First-principles data

Calculations on IrHfInO6 (space group P42nm) with DFT (r2SCAN) yield an electrons per atom (filled shells, In 5s) of 0.5, a band centre from the valence band top (filled shells, In 5s) of -5.78 eV, an electrons per atom (filled shells, In 5p) of 0.7, a band centre from the valence band top (filled shells, In 5p) of -4.47 eV, an electrons per atom (filled shells, Hf 5d) of 1.6 and a band centre from the valence band top (filled shells, Hf 5d) of -4.25 eV. With DFT (r2SCAN), we obtain for Nd4B4O11F2 (space group C2/c) an electrons per atom (filled shells, Nd 5d) of 1.1, a band centre from the valence band top (filled shells, Nd 5d) of -2.95 eV, an electrons per atom (filled shells, B 2p) of 1.0, a band centre from the valence band top (filled shells, B 2p) of -4.72 eV, an electrons per atom (filled shells, O 2p) of 4.9 and a band centre from the valence band top (filled shells, O 2p) of -2.52 eV.